HISS run on cubic calcium difluoride in Fm3̄m, O-on-F substitution, net spin 1 μB at charge +2 and 0 μB at charge +1 (remark: this method missed its lab check) finished: transition level above valence band (+2/+1) = 1.47 eV, transition level below conduction band (+2/+1) = 9.13 eV
r2SCAN run on monoclinic hafnium dioxide, Ti–N defect pair (Ti_Hf–Nᵢ), net spin 0 μB at charge -1 and 1 μB at charge -2, in a metastable form at charge -2 (remark: one charge is never the lowest (negative U); this method missed its lab check) finished: transition level above valence band (-1/-2) = 3.70 eV, transition level below conduction band (-1/-2) = 0.89 eV
HSE06 run on stibnite antimony(III) sulfide in Pnma, Ca-on-Sb substitution, on the 4c site with 6 S neighbours at a mean 2.84 Å (remark: a lower state may be missing; not checked against measurements) finished: transition level above valence band (+1/-1) = 0.54 eV, transition level below conduction band (+1/-1) = 1.30 eV
rev-vdW-DF2 run on iron adatom on free-standing monolayer hexagonal BN (remark: such values missed their lab check) finished: transition level above valence band (+1/0) = 0.78 eV, transition level relative to the vacuum level (+1/0) = -5.19 eV, transition level above valence band (0/-1) = 3.90 eV, transition level relative to the vacuum level (0/-1) = -2.08 eV
DD-r²SCAN run on α-quartz silicon dioxide, P–P defect pair (P_Si–P_Si), net spin 1 μB at charge +1 and 0 μB at charge 0 (remark: one charge is never the lowest (negative U)) finished: transition level above valence band (+1/0) = 5.47 eV, transition level below conduction band (+1/0) = 5.11 eV
HSE06 on r²SCAN geometries run on additional rhodium atom in the amorphous In₂O₃ matrix, mean over cells' lowest sites (remark: not checked against measurements; a learned potential made the glass; charge or spin leaves the guest in some cells; an electronic state is unsure; a charge between them is left out, as it didn't stay on the guest; inside a band) finished: transition level above valence band (+3/-1) = 2.23 eV
HSE06 run on cubic yttrium(III) oxide, Al–F defect pair (Al_Y–F_O), in its lowest form at each charge (remark: its two charges lie on unlike sites or axes; not checked against measurements) finished: transition level above valence band (0/-1) = 5.10 eV, pressure coefficient of the transition level's height above the valence band (0/-1) = 76 meV/GPa, pressure coefficient of the transition level's depth below the conduction band (0/-1) = -47 meV/GPa
r²SCAN with HSE06 band edges + a polaron self-interaction correction run on hafnium zirconate in Cmmm, Sr-on-Hf substitution (remark: the host's gap may be too narrow) finished: transition level above valence band (-1/-2) = 0.85 eV, transition level below conduction band (-1/-2) = 4.44 eV
HSE06 run on zinc-blende cadmium(II) telluride, Ti in an interstitial position (remark: a lower state may be missing; spin-orbit coupling matters here, and is left out; less sure for a partly filled d or f shell; this method missed its lab check) finished: transition level above valence band (+2/+1) = 1.17 eV, transition level below conduction band (+2/+1) = 0.41 eV
r²SCAN with HSE06 band edges run on orthorhombic Mg1 O2 Zn1 in Pmc2₁, W-on-Mg substitution, an ordered alloy (remark: spin-orbit coupling matters here, and is left out; less sure for a partly filled d or f shell; an unsure finite-size correction; the host's gap may be too narrow) finished: transition level above valence band (+4/+3) = 1.28 eV, transition level below conduction band (+4/+3) = 2.59 eV, transition level above valence band (+3/+2) = 1.89 eV, transition level below conduction band (+3/+2) = 1.98 eV
HSE06 run on wurtzite AlN in P63mc, interstitial Al, net spin 1 μB at charge 0 and 0 μB at charge -1, in a metastable form at charge 0 finished: transition level above valence band (0/-1) = 4.89 eV, transition level below conduction band (0/-1) = 0.71 eV
DD-RSH-CAM run on rutile SnO2 in P42/mnm, Ga on Sn's site (remark: the carriers may be the host's own; a charge may not be stable; the host's gap may be too wide; this method missed its lab check) finished: transition level above valence band (+1/0) = 1.62 eV, transition level below conduction band (+1/0) = 2.53 eV
HSE06 run on rutile germanium oxide in P4₂/mnm, Cd-on-Ge substitution, net spin 2 μB at charge 0 and 1 μB at charge -1 finished: transition level above valence band (0/-1) = 0.72 eV, transition level below conduction band (0/-1) = 3.05 eV
r²SCAN with HSE06 band edges run on monoclinic Al7 N8 Sc1 in Cm, Ir-on-Sc substitution, an ordered alloy (remark: spin-orbit coupling matters here, and is left out; less sure for a partly filled d or f shell; a charge may not be stable; an unsure finite-size correction; the host's gap may be too narrow) finished: transition level above valence band (-2/-3) = 5.17 eV, transition level below conduction band (-2/-3) = 0.18 eV, transition level above valence band (-3/-4) = 5.34 eV, transition level below conduction band (-3/-4) = 0.01 eV
r²SCAN+rVV10 with HSE06 band edges run on triclinic Ge4 S1 Se3 in P1̄, In-on-Ge substitution, an ordered alloy, on the 2i site with 1 S + 2 Se neighbours at a mean 2.53 Å (remark: this method missed its lab check) finished: transition level above valence band (0/-1) = 0.49 eV, transition level below conduction band (0/-1) = 0.96 eV
HSE06 run on 4H-SiC in P63mc, Mg on Si's site next to S on C's site, in its lowest form at each charge (remark: not checked against measurements) finished: transition level above valence band (+1/0) = 0.47 eV, pressure coefficient of the transition level's height above the valence band (+1/0) = 1 meV/GPa, pressure coefficient of the transition level's depth below the conduction band (+1/0) = 2 meV/GPa
DD-RSH-CAM run on zircon-type hafnium orthosilicate, vanadium-on-Hf substitution (remark: less sure for a partly filled d or f shell; this method missed its lab check) finished: transition level above valence band (+1/0) = 1.13 eV, transition level below conduction band (+1/0) = 7.77 eV, transition level above valence band (0/-1) = 2.70 eV, transition level below conduction band (0/-1) = 6.19 eV, transition level above valence band (-1/-2) = 5.98 eV, transition level below conduction band (-1/-2) = 2.92 eV
r²SCAN+rVV10 with HSE06 band edges run on cubic Cd1 Mg3 Te4 in P4̄3m, Si-on-Mg substitution, an ordered alloy (remark: spin-orbit coupling matters here, and is left out; the host's gap may be too narrow) finished: transition level above valence band (+2/+1) = 1.21 eV, transition level below conduction band (+2/+1) = 1.55 eV, transition level above valence band (+1/0) = 1.54 eV, transition level below conduction band (+1/0) = 1.21 eV
r2SCAN run on wurtzite gallium(III) nitride, As–vacancy defect pair (As_N–v_N), net spin 1 μB at charge +2 and 0 μB at charge +1 (remark: one charge is never the lowest (negative U); one charge would lose its carrier to a band; this method missed its lab check) finished: transition level above valence band (+2/+1) = -0.06 eV, transition level below conduction band (+2/+1) = 2.43 eV
G0W0@r²SCAN + r²SCAN relaxation energies run on zircon (ZrSiO₄), Ta-on-Si substitution (remark: spin-orbit coupling matters here, and is left out; less sure for a partly filled d or f shell; the carriers may be the host's own; a charge may not be stable; the host's gap may be too narrow; not converged with the cell's size; not checked against measurements) finished: transition level above valence band (0/-2) = 6.38 eV, transition level above valence band (-2/-3) = 6.52 eV
r2SCAN run on monoclinic zirconium oxide, Se-on-O substitution, on the O site with 3 Zr neighbours at a mean 2.09 Å, net spin 0 μB at charge +4 and 1 μB at charge +3, in a metastable form at charge +4 (remark: it has rearranged away from the named sites; one charge is never the lowest (negative U); this method missed its lab check) finished: transition level above valence band (+4/+3) = 1.19 eV, transition level below conduction band (+4/+3) = 2.96 eV
DD-r²SCAN run on θ-Al2O3 in C2/m, Si on Al's site, on the Al site with 4 O neighbours at a mean 1.77 Å, net spin 1 μB at charge 0 and 0 μB at charge -1 (remark: one charge is never the lowest (negative U)) finished: transition level above valence band (0/-1) = 7.55 eV, transition level below conduction band (0/-1) = 1.10 eV
HSE06 run on zinc-blende ZnSe in F4̄3m, Nb-on-Zn substitution (remark: less sure for a partly filled d or f shell; the host's gap may be too narrow) finished: transition level above valence band (+2/+1) = 0.40 eV, transition level below conduction band (+2/+1) = 2.02 eV, transition level above valence band (+1/0) = 2.19 eV, transition level below conduction band (+1/0) = 0.23 eV
DD-RSH-CAM run on rhombohedral barium titanium oxide, Rh-on-Ba substitution (remark: less sure for a partly filled d or f shell) finished: transition level above valence band (0/-1) = 3.52 eV, transition level below conduction band (0/-1) = 1.67 eV
rev-vdW-DF2 run on C_Se–V_Se complex with both defects in the same Se plane of free-standing monolayer 2H-MoSe₂ (remark: such values missed their lab check) finished: transition level above valence band (-1/-2) = 1.79 eV, transition level below conduction band (-1/-2) = -0.30 eV, transition level relative to the vacuum level (-1/-2) = -3.74 eV
HISS run on β-Ga2O3 in C2/m, Na on Ga's site, on the Ga site with 6 O neighbours at a mean 2.00 Å, net spin 0 μB at charge 0 and 1 μB at charge -1 (remark: this method missed its lab check) finished: transition level above valence band (0/-1) = 1.84 eV, transition level below conduction band (0/-1) = 3.55 eV
r2SCAN run on zinc-blende ZnS, Ag-on-Zn substitution, net spin 1 μB at charge 0 and 0 μB at charge -1 (remark: this method missed its lab check) finished: transition level above valence band (0/-1) = 0.40 eV, transition level below conduction band (0/-1) = 2.31 eV [measured: ZnS (phase not stated): defect level above the valence band = 720 meV (for Ag, acceptor)]
r²SCAN+rVV10 with HSE06 band edges run on alpha-molybdenum(IV) telluride, Ni-on-Mo substitution (remark: less sure for a partly filled d or f shell; this method missed its lab check) finished: transition level above valence band (+1/0) = 0.47 eV, transition level below conduction band (+1/0) = 0.72 eV, transition level above valence band (0/-1) = 0.83 eV, transition level below conduction band (0/-1) = 0.36 eV
G0W0@r²SCAN + r²SCAN relaxation energies run on rhombohedral yttrium oxide fluoride, Au in an interstitial position (remark: a lower state may be missing; spin-orbit coupling matters here, and is left out; less sure for a partly filled d or f shell; an unsure finite-size correction; the host's gap may be too narrow; not converged with the cell's size; not checked against measurements) finished: transition level above valence band (+3/+1) = 1.44 eV
HSE06 run on cubic gallium(III) arsenide, Ta in an interstitial position, net spin 3 μB at charge +2 and 2 μB at charge +1 finished: transition level above valence band (+2/+1) = 0.88 eV, transition level below conduction band (+2/+1) = 0.46 eV
r²SCAN with HSE06 band edges run on cubic Al8 As7 Sb1 in F4̄3m, Mn in an interstitial position, an ordered alloy (remark: a lower state may be missing; less sure for a partly filled d or f shell) finished: transition level above valence band (+2/+1) = 1.12 eV, transition level below conduction band (+2/+1) = 0.53 eV, transition level above valence band (+1/0) = 1.61 eV, transition level below conduction band (+1/0) = 0.04 eV
r²SCAN+rVV10 with HSE06 band edges run on cubic aluminium antimonide in F4̄3m, Ba-on-Al substitution (remark: not converged with the cell's size; spin-orbit coupling matters here, and is left out; this method missed its lab check) finished: transition level above valence band (+1/0) = 0.45 eV, transition level below conduction band (+1/0) = 1.31 eV